Computed values

Crystal & Case & Method & Remark & Change in the electron barrier on polarization switching (pointing away from the electrode minus toward it) [eV] \\
\hline
a shorted capacitor of wurtzite Al0.67Sc0.33N (0001) between Ti-ended TiN(111) electrodes & 8 cation planes thick, ordered alloy with zigzag chains of the rarer cation, rock-salt TiN strained to fit the film, abrupt single-domain model, with W in place of the metal of the electrode's first plane at its top interface, at the top electrode & TASK on r2SCAN+rVV10 geometries & the same calculation in r2SCAN+rVV10 missed its lab check; the electrode is strained by up to 5.6%; an electrode reconstructed; includes any change in the interface's bonding & -0.79 \\
a shorted capacitor of polar (Pca21) Hf0.5Zr0.5O2 (001) between O-ended RuO2(100) electrodes & 8 cation planes thick, ordered alloy, rutile RuO2 strained to fit the film, abrupt single-domain model, polarization counted from cubic fluorite, with 1/2 O removed and 1/2 F added for each outermost cation at its top interface, at the bottom electrode & RPBE on r2SCAN+rVV10 geometries & the same calculation in r2SCAN+rVV10 missed its lab check; an electrode reconstructed; sensitive to spin; includes any change in the interface's bonding & 1.46 \\
shorted FeCAP made of (001)-oriented Pca21 ZrO2 and W(110) electrodes & 8 cation planes thick, bcc W strained to fit the film, abrupt single-domain model, polarization counted from cubic fluorite, with 1/2 O added and 1/2 H added for each outermost cation at its top interface, at the bottom electrode & PBEsol with a finer k-mesh on r2SCAN+rVV10 geometries & the same calculation in r2SCAN+rVV10 missed its lab check; includes any change in the interface's bonding & -0.34 \\
shorted FeCAP made of (001)-oriented Pca21 Hf0.5Zr0.5O2 and Mo(110) electrodes & 8 cation planes thick, ordered alloy, bcc Mo strained to fit the film, abrupt single-domain model, polarization counted from cubic fluorite, with Sc in place of all the outermost cations and 1/2 O removed for each outermost cation at its top interface, at the top electrode & LDA on r2SCAN+rVV10 geometries & the same calculation in r2SCAN+rVV10 missed its lab check; includes any change in the interface's bonding & 1.58 \\